DFT results

With LAK on r2SCAN geometries, we obtain for an In atom (neighbours O at 2.00, 2.03, 2.06 and 2.09 Å; nearest metal Ga at 3.23 Å; 2.26 Å from the defect) at an O vacancy (charge +2; the missing O was bonded to 3 In and 1 Ga; nearest metals In at 2.3 Å, Ga at 2.4 Å, In at 2.6 Å, In at 2.8 Å and In at 3.8 Å) in a-In-Ga-O (cation ratio In:Ga = 1:1) (remark: such values missed their lab check, which had only other elements; a learned potential made the glass) a quadrupole coupling constant C_Q of ¹¹⁵In of -236 MHz and an EFG asymmetry parameter η of 0.87.
With LAK on r2SCAN geometries, we obtain for an In atom (bonded to 5 O; 3.56 Å from the defect) at interstitial H (charge -1; as H on metal; nearest metals In at 1.8 Å, In at 1.9 Å, Zn at 2.2 Å, Zn at 3.5 Å and In at 3.5 Å) in amorphous In-Zn oxide (In:Zn = 5:1) (remark: such values missed their lab check, which had only other elements; a learned potential made the glass; usually not the lowest form at this charge) a quadrupole coupling constant C_Q of ¹¹⁵In of -239 MHz.
Calculations on an In atom (bonded to 6 O at 2.13 to 2.46 Å) in amorphous In-Ga oxide (In:Ga = 2:1) (defect-free, quenched sample 7) with HSE06 on r2SCAN geometries (remark: such values missed their lab check, which had only other elements; a learned potential made the glass) yield a quadrupole coupling constant C_Q of ¹¹⁵In of 184 MHz.
With r2SCAN, we obtain for an In atom (with a share of the trapped electrons; neighbours O at 2.12, 2.12, 2.23 and 2.23 Å; nearest metal In at 2.88 Å; 3.61 Å from the defect) at an O vacancy (charge 0; the missing O was bonded to 3 In; nearest metals In at 2.1 Å, In at 2.2 Å, In at 2.8 Å, In at 3.6 Å and In at 3.6 Å) in amorphous In-Ga-Zn oxide (In:Ga:Zn = 10:1:1) (remark: such values missed their lab check, which had only other elements; a learned potential made the glass; it may ionize in a larger cell; includes a lasting rearrangement of the glass) a quadrupole coupling constant C_Q of ¹¹⁵In of 238 MHz and an EFG asymmetry parameter η of 0.53.
Calculations on an In atom (bonded to 5 O at 2.08 to 2.34 Å) in amorphous oxide with a metal composition of In:Ga:Zn = 5:1:6 (defect-free, quenched sample 7) with HSE06 on r2SCAN geometries (remark: such values missed their lab check, which had only other elements; a learned potential made the glass) yield a quadrupole coupling constant C_Q of ¹¹⁵In of 258 MHz.
With LAK on r2SCAN geometries, we obtain for an In atom (bonded to 6 O; 3.67 Å from the defect) at interstitial H (charge -1; as a hydroxyl; nearest metals Ga at 2.5 Å, Ga at 2.5 Å, Ga at 2.5 Å, Ga at 2.6 Å and In at 2.8 Å) in amorphous In-Ga oxide (In:Ga = 1:2) (remark: such values missed their lab check, which had only other elements; a learned potential made the glass; metals trap two of the electrons, and in HSE06 such forms are almost never as stable as charge +1; includes a lasting rearrangement of the glass) a quadrupole coupling constant C_Q of ¹¹⁵In of -162 MHz.
With HSE06 on r2SCAN geometries, we obtain for an In atom (bonded to 6 O; 3.81 Å from the defect) at an O vacancy holding one H (charge -1; as H on metal; the missing O was bonded to 3 In and 1 Ga; nearest metals Ga at 1.7 Å, In at 1.9 Å, In at 2.4 Å, In at 2.5 Å and In at 3.6 Å) in a-In-Ga-O (cation ratio In:Ga = 3:1) (remark: such values missed their lab check, which had only other elements; a learned potential made the glass; it may ionize in a larger cell; metals trap two of the electrons, and in HSE06 such forms are almost never as stable as charge +1) a quadrupole coupling constant C_Q of ¹¹⁵In of -323 MHz.
Calculations on an In atom (bonded to 5 O; to 6 O without the defect; 2.94 Å from the defect) at an O vacancy holding one H (charge -1; as H on metal; the missing O was bonded to 2 In and 2 Ga; nearest metals Ga at 1.6 Å, Ga at 1.7 Å, In at 2.5 Å, In at 2.9 Å and In at 3.5 Å) in amorphous oxide with a metal composition of In:Ga:Zn = 3:2:1 with HSE06 on r2SCAN geometries (remark: such values missed their lab check, which had only other elements; a learned potential made the glass; metals trap two of the electrons, and in HSE06 such forms are almost never as stable as charge +1; includes a lasting rearrangement of the glass; the sign means little, as η is near 1) yield a quadrupole coupling constant C_Q of ¹¹⁵In of -229 MHz.
Calculations on an In atom (bonded to 5 O; 3.04 Å from the defect) at an O vacancy with one H 2.3 Å away (charge +1; as H on metal; the missing O was bonded to 1 In, 1 Ga and 2 Zn; the metals nearest to the vacant site are Ga at 2.0 Å, Zn at 2.2 Å, Zn at 2.4 Å, In at 3.0 Å and Ga at 3.1 Å) in a-InGaZnO4 with LAK on r2SCAN geometries (remark: such values missed their lab check, which had only other elements; a learned potential made the glass) yield a quadrupole coupling constant C_Q of ¹¹⁵In of -180 MHz.
Calculations on an In atom (bonded to 5 O; 2.83 Å from the defect) at interstitial H (charge +1; as a hydroxyl; nearest metals In at 2.6 Å, In at 2.6 Å, In at 2.7 Å, In at 2.7 Å and In at 2.8 Å) in amorphous In-Ga-Zn oxide (In:Ga:Zn = 5:1:3) with r2SCAN (remark: such values missed their lab check, which had only other elements; a learned potential made the glass; the sign means little, as η is near 1) yield a quadrupole coupling constant C_Q of ¹¹⁵In of -214 MHz and an EFG asymmetry parameter η of 0.92.
With r2SCAN, we obtain for an In atom (bonded to 5 O; 3.93 Å from the defect) at an O vacancy (charge 0; the missing O was bonded to 3 In and 1 Zn; nearest metals Zn at 1.9 Å, In at 1.9 Å, In at 2.1 Å, In at 2.3 Å and Ga at 3.3 Å) in amorphous oxide with a metal composition of In:Ga:Zn = 2:1:3 (remark: such values missed their lab check, which had only other elements; a learned potential made the glass) a quadrupole coupling constant C_Q of ¹¹⁵In of 246 MHz and an EFG asymmetry parameter η of 0.68.
Calculations on an In atom (bonded to 6 O; 3.98 Å from the defect) at an O vacancy (charge +2; the missing O was bonded to 2 In, 1 Ga and 1 Zn; nearest metals In at 2.0 Å, Zn at 2.0 Å, In at 2.4 Å, Ga at 2.6 Å and Ga at 3.6 Å) in amorphous oxide with a metal composition of In:Ga:Zn = 2:3:1 with LAK on r2SCAN geometries (remark: such values missed their lab check, which had only other elements; a learned potential made the glass) yield a quadrupole coupling constant C_Q of ¹¹⁵In of -159 MHz.
With LAK on r2SCAN geometries, we obtain for an In atom (bonded to 6 O; 3.50 Å from the defect) at interstitial H (charge -1; as H on metal; nearest metals In at 1.9 Å, In at 2.8 Å, In at 2.8 Å, In at 3.1 Å and In at 3.5 Å) in amorphous In2O3 (remark: such values missed their lab check, which had only other elements; a learned potential made the glass; usually not the lowest form at this charge) a quadrupole coupling constant C_Q of ¹¹⁵In of 128 MHz.
With LAK on r2SCAN geometries, we obtain for an In atom (bonded to 6 O; 3.57 Å from the defect) at an O vacancy (charge +2; the missing O was bonded to 2 In and 1 Ga; nearest metals Ga at 1.7 Å, In at 2.1 Å, In at 2.3 Å, In at 3.2 Å and Ga at 3.3 Å) in amorphous oxide with a metal composition of In:Ga:Zn = 3:1:1 (remark: such values missed their lab check, which had only other elements; a learned potential made the glass; the sign means little, as η is near 1) a quadrupole coupling constant C_Q of ¹¹⁵In of 212 MHz.
Calculations on an In atom (with a share of the trapped electrons; neighbours O at 2.10, 2.15 and 2.28 Å; H at 1.95 Å; nearest metal In at 2.89 Å; 1.83 Å from the defect) at an O vacancy with one H 3.3 Å away (charge -1; as H on metal; the missing O was bonded to 3 In and 1 Zn; the metals nearest to the vacant site are In at 1.8 Å, In at 1.9 Å, In at 2.0 Å, In at 3.4 Å and In at 3.5 Å) in amorphous In-Zn oxide (In:Zn = 2:1) with LAK on r2SCAN geometries (remark: such values missed their lab check, which had only other elements; a learned potential made the glass; metals trap two of the electrons, and in HSE06 such forms are almost never as stable as charge +1) yield a quadrupole coupling constant C_Q of ¹¹⁵In of -168 MHz and an EFG asymmetry parameter η of 0.72.
With LAK on r2SCAN geometries, we obtain for an In atom (bonded to 6 O; 3.62 Å from the defect) at an O vacancy with one H 2.2 Å away (charge -1; as H on metal; the missing O was bonded to 1 In and 2 Ga; the metals nearest to the vacant site are Ga at 1.0 Å, Ga at 1.8 Å, In at 2.7 Å, In at 3.0 Å and Zn at 3.4 Å) in amorphous oxide with a metal composition of In:Ga:Zn = 2:1:1 (remark: such values missed their lab check, which had only other elements; a learned potential made the glass; metals trap two of the electrons, and in HSE06 such forms are almost never as stable as charge +1) a quadrupole coupling constant C_Q of ¹¹⁵In of -191 MHz.
With r2SCAN, we obtain for an In atom (bonded to 6 O; to 5 O without the defect; 2.64 Å from the defect) at interstitial H (charge +1; as a hydroxyl; nearest metals Zn at 2.4 Å, Zn at 2.5 Å, Zn at 2.5 Å, In at 2.6 Å and In at 3.0 Å) in amorphous oxide with a metal composition of In:Ga:Zn = 2:1:2 (remark: such values missed their lab check, which had only other elements; a learned potential made the glass; includes a lasting rearrangement of the glass) a quadrupole coupling constant C_Q of ¹¹⁵In of -202 MHz and an EFG asymmetry parameter η of 0.87.
Calculations on an In atom (with a share of the trapped electrons; neighbours O at 2.13, 2.14 and 2.16 Å; nearest metal Zn at 2.72 Å; 1.57 Å from the defect) at an O vacancy with one H 2.5 Å away (charge -1; as H on metal; the missing O was bonded to 1 In and 3 Zn; the metals nearest to the vacant site are In at 1.6 Å, Zn at 1.8 Å, Zn at 1.8 Å, Zn at 2.1 Å and In at 3.4 Å) in a-In-Zn-O (cation ratio In:Zn = 1:2) with r2SCAN (remark: such values missed their lab check, which had only other elements; a learned potential made the glass; it may ionize in a larger cell; metals trap two of the electrons, and in HSE06 such forms are almost never as stable as charge +1) yield a quadrupole coupling constant C_Q of ¹¹⁵In of 156 MHz and an EFG asymmetry parameter η of 0.68.
With LAK on r2SCAN geometries, we obtain for an In atom (neighbours O at 2.12, 2.13, 2.14, 2.18 and 2.22 Å; nearest metal Ga at 3.15 Å; 2.54 Å from the defect) at interstitial H (charge +1; as a hydroxyl; nearest metals In at 2.5 Å, Zn at 2.5 Å, In at 2.6 Å, In at 2.8 Å and In at 3.0 Å) in amorphous oxide with a metal composition of In:Ga:Zn = 4:1:1 (remark: such values missed their lab check, which had only other elements; a learned potential made the glass) a quadrupole coupling constant C_Q of ¹¹⁵In of 239 MHz and an EFG asymmetry parameter η of 0.35.
With HSE06 on r2SCAN geometries, we obtain for an In atom (bonded to 5 O; 3.99 Å from the defect) at an O vacancy holding one H (charge +1; as H on metal; the missing O was bonded to 1 Ga and 3 Zn; nearest metals Zn at 1.6 Å, Ga at 2.3 Å, Zn at 2.5 Å, Ga at 3.0 Å and Zn at 3.2 Å) in amorphous oxide with a metal composition of In:Ga:Zn = 1:3:6 (remark: such values missed their lab check, which had only other elements; a learned potential made the glass) a quadrupole coupling constant C_Q of ¹¹⁵In of 312 MHz.